Calculated properties

ωB97M-V/SMD//B3LYP-D4 with no outer waters and a literature proton hydration energy run on the aqueous half-reaction [Cu(NH2OH)3(H2O)3]²⁺ + e⁻ ⇌ [Cu(NH2OH)3]⁺ + 3 H2O, ligand, in any protonation state: hydroxylamine (remark: this method missed its lab check; the method's mean absolute error on like measurements is 0.49 V) finished: standard reduction potential vs SHE = 0.66 V